DFT results

MgTiCl6 (space group R-3) | vdW-DF3-opt1 | theoretical band gap: 1.79 eV
vanadium(IV) telluride (space group P-6m2), cell parameters taken from MoTe2 | LDA | theoretical band gap: 0.00 eV
Mg4In2AsPN8 (space group Pm) | PBEsol+D3(BJ) | theoretical band gap: 1.74 eV
Zr4FeAl2O (space group P-3m1) | PBEsol | theoretical band gap: 0.00 eV
C40 VSi2 (space group P6422) | rSCAN | theoretical band gap: 0.00 eV; vs measured: band gap = 0 eV (a metal, no gap)
LaB4C4 (space group P-6m2), +2.4% biaxial strain parallel to (0001) | PBEsol | theoretical band gap: 0.00 eV
C5H10N2O5 (space group C2/c) | GW (G₀W₀@PBEsol) | theoretical band gap: 7.99 eV
IrAlO4 (space group Pmmm), Pmmm atomic arrangement with 50% mixed pairs | HSE06 (remark: doubtful) | theoretical band gap: 0.00 eV
Cs2Ag2ZrSe4 (space group C222) | optB88-vdW | theoretical band gap: 1.91 eV
Co3AgAl4 (space group P4/mmm), at 1.5 GPa | HSE12s | theoretical band gap: 0.00 eV
Ba2CdSe2F2 (space group P-4m2), +2.4% shear strain between [100] and [001] | PBEsol | theoretical band gap: 1.89 eV
MnFe (space group Cmmm), -2.4% biaxial strain parallel to (010) | PBEsol (remark: doubtful) | theoretical band gap: 0.00 eV